Formula; Case; Theory; Remark; (+1/0) charge transition level above the VBM of Si0.75Ge0.25 [eV]; (0/-1) charge transition level above the VBM of Si0.75Ge0.25 [eV]
N on Si's site with added H near the interface of pseudomorphic Si0.75Ge0.25 on Si(001); 7.9 Å into the Si0.75Ge0.25 from interface 1; TASK; "one site in one model; one charge is only metastable; the passivant doesn't stay bonded at the defect; the same calculation in HSE06 missed its lab check"; -0.63; 1.16